Calculations on monoclinic Ti4Mo3 [C2/m] with MS-PBEl yield a density of states within about 0.2 eV of the Fermi energy of 1.260 states/eV per atom.
Calculations on monoclinic ZnAl4GeN6 [Cm] with hybrid DFT (HSE06) yield a theoretical largest Eg near the Fermi energy of 4.341 eV and a theoretical occupied-unoccupied gap of 4.341 eV.
With DFT (PBEsol), we obtain for tetragonal DyRh2Si2 [I4/mmm] an atomic volume of 16 A^3/atom.
Calculations on aluminum on the zinc site (site 1 of 2) in orthorhombic Ca2Zn3 [Immm] (doped with 4.76% aluminum) with DFT (PBEsol) yield a density of states within about 0.4 eV of the Fermi energy of 0.553 states/eV per atom.